First-principles data

According to rev-vdW-DF2, AlH$_2$Cl* → AlH$_2$* + Cl* on Mo(110) (remark: this method puts whole depositions too far uphill) has a reaction energy for separately adsorbed reactants and products of -0.22 eV.

According to rev-vdW-DF2, the reaction H2O* + F* → HF* + OH* on Ru(0001) (remark: not checked against measurements) has a reaction energy for separately adsorbed reactants and products of 0.26 eV.

According to ωB97M-V//r²SCAN+rVV10, the reaction O-H* + Hf(NMe2)4 → O-Hf(NMe2)3* + HNMe2 (Hf(NMe2)4 = tetrakis(dimethylamido)hafnium) at a full inhibitor layer of hexanethiol (bound by HexSH + OH* → C6H13S* + H2O; 4.2 per nm²), less one molecule per cell, on OH-terminated amorphous HfO$_2$ (6.7 OH nm⁻²) (supercell area of 1.19 nm²) (remark: not checked against measurements; one patch of a glass that a learned potential made; the separated products may be too high) has a ΔE$_{rxn}$ (separated reactants → separated products) of -0.03 eV.

At the r²SCAN+rVV10//rev-vdW-DF2 level, the reaction Al(N(CH3)2)(acac)* → Al(acac)* + N(CH3)2* on Al-terminated θ-CuAl2(001) (acac: acetylacetonate) (remark: this method puts whole depositions too far uphill; the surface itself rearranges) shows a reaction energy for separately adsorbed reactants and products of 0.63 eV.

According to optB88-vdW//r²SCAN+rVV10, the reaction [CH3O]* + Ru(PhEt)(Et-chd) → [CH3O]Ru(PhEt)* + Et-chd (Ru(PhEt)(Et-chd) = (1-ethyl-1,4-cyclohexadiene)(ethylbenzene)ruthenium) at a full inhibitor layer of trimethoxy(propyl)silane (bound by Si(nPr)(OMe)3 → SiC5H13O2* + CH3O*; 1.7 per nm²), less one molecule per cell, on pristine (100) surface of TiN (supercell area of 1.78 nm²) (remark: not checked against measurements; the separated products may be too high) has a ΔE$_{rxn}$ (separated reactants → separated products) of 2.06 eV.

According to optB88-vdW//r²SCAN+rVV10, the reaction Ru(dmbd)(CO)3 → Ru(CO)3* + dmbd* (Ru(dmbd)(CO)3 = tricarbonyl(2,3-dimethylbutadiene)ruthenium) at a full inhibitor layer of 3-hexyne (bound by hexyne → C6H9* + ½ H2; 2.7 per nm²), less one molecule per cell, on clean Cu(111) (supercell area of 1.48 nm²) (remark: not checked against measurements; the inhibitors move aside, over an unknown barrier) has an adsorbed-product state energy with respect to the isolated reactants of -1.01 eV.

According to r²SCAN+rVV10//rev-vdW-DF2, SiF* + H* → HF* + Si* on Ir(211) (remark: not checked against measurements) has a reaction energy for separately adsorbed reactants and products of 2.34 eV.

At the rev-vdW-DF2//r²SCAN+rVV10 level, the reaction MoCp2H2 → MoH(C5H5)2* + H* (MoCp2H2 = bis(cyclopentadienyl)dihydridomolybdenum) on clean W(110) (supercell area of 1.13 nm²) (remark: not checked against measurements) shows an adsorbed-product state energy with respect to the isolated reactants of -4.98 eV.

According to rev-vdW-DF2, the decomposition of SiClF$_3$* into SiF$_3$* and Cl* over the Mo/Si-terminated (110) facet of MoSi$_2$ in its tetragonal phase (remark: not checked against measurements) has a reaction energy for separately adsorbed reactants and products of -1.23 eV.

According to RPBE//rev-vdW-DF2, cyclo[CCH(O)CHCHCH](ads) → CCHCHCHCHO(ads) on Rh(211) (remark: not checked against measurements) has a reaction energy for separately adsorbed reactants and products of -1.10 eV.

At the r²SCAN+rVV10 level, the reaction O-H* + Ru(EtCp)(NC4H4) → O-Ru(NC4H4)* + EtCpH (Ru(EtCp)(NC4H4) = (ethylcyclopentadienyl)(pyrrolyl)ruthenium) on amorphous SiO2 with 4.1 OH per nm² (1.45 nm² cell) (remark: not checked against measurements; one patch of a glass that a learned potential made; the reference surface relaxed to a lower form; the slab has a lower form) shows an adsorbed-product state energy with respect to the isolated reactants of 0.10 eV, a ΔE$_{rxn}$ (separated reactants → separated products) of 2.29 eV, an overall energy change from isolated reactants to isolated products (with annealing of the surface) of 1.74 eV and an E$_{des}$ of the gaseous product of 2.19 eV.

According to RPBE//rev-vdW-DF2, CH$_3$CH(CH$_2$)NCHCNC(CH$_2$)CH$_2$* → CH$_3$CH(CH)NCHCNC(CH$_2$)CH$_2$* + H* on Ni(111) (remark: not checked against measurements) has a reaction energy for separately adsorbed reactants and products of -0.08 eV.